Simulation summary

Formula & Space group & Functional & Electron effective mass [mₑ] \\
\hline
S & P3_221 & r²SCAN+rVV10 & 0.76 \\
PbS2O3 & Pbca & r²SCAN+rVV10 & 1.40 \\
CsGaCrF6 & Imma & r²SCAN+U & 0.93 \\
TlZrS2F & P2_1/m & r²SCAN & 0.96 \\
GdPdBi & F-43m & r²SCAN+rVV10 & 0.51 \\
Rb2ScPuSe4 & P2/m & r²SCAN+rVV10 & 14.00 \\
Na4MoO5 & I4 & r²SCAN & 11.00 \\
Rb3NaSe2 & Ibam & r²SCAN+rVV10 & 0.30 \\
C20H13BrO5 & P-1 & r²SCAN+rVV10 & 10.00 \\
Rb3InI4 & Cmmm & r²SCAN+rVV10 & 0.60 \\
CuMnFeO4 & P4122 & r²SCAN+U & 2.00 \\
Cu9O2(PO4)4(OH)2 & P-1 & r²SCAN & 16.00 \\